We ran DFT (PBEsol) on indium incorporated on the zinc sublattice (site 4 of 4) in Zn3S2Se in R3, no. 146 (substituted fraction x = 1/12) and found that its energy of substitution is 1.54 eV.

When Bi substituting for Si (next to 5 Ge and 5 W) in WGeSi in Cm (1 in 12) is calculated with optB88-vdW (remark: doubtful: it includes the strain energy of another functional's geometry), the energy of substitution is 3.56 eV.

When antimony incorporated on the tellurium sublattice (site 6 of 6) in Mg3Cd5Se2Te6 in Cm, no. 8 (substituted fraction x = 1/18) is calculated with DFT-LDA, the energy of substitution is 1.64 eV.

When sulfur incorporated on the bromine sublattice (site 4 of 12) in NaLiNb2Br12 in Pc, no. 7 (substituted fraction x = 1/24) is calculated with MACE-MPA-0+D3(BJ) (machine-learned potential), the energy of substitution is 1.30 eV.

When Cr substituting for Mn (site 1 of 2) in MgMn4O6 in P-1 (1 in 12) is calculated with r²SCAN+rVV10 (remark: doubtful: it includes the strain energy of another functional's geometry), the energy of substitution is 0.19 eV.

When zinc incorporated on the aluminum sublattice (site 1 of 2) in Al4C3 in C2/m, no. 12 (doped at 1 in 16, biaxially strained by +1.2% in the (11-20) plane) is calculated with DFT (r2SCAN) (remark: doubtful: it includes the strain energy of another functional's geometry), the energy of substitution is 2.80 eV.

We ran DFT-LDA on antimony incorporated on the tin sublattice in Sr3Sn2O7 in Cmcm, no. 63 (substituted fraction x = 1/4) (remark: doubtful: it includes the strain energy of another functional's geometry) and found that its energy of substitution is 1.52 eV.

When mercury incorporated on the aluminum sublattice in AlB2 in P6/mmm, no. 191 (substituted fraction x = 1/8) is calculated with DFT (PBEsol), the energy of substitution is 3.78 eV.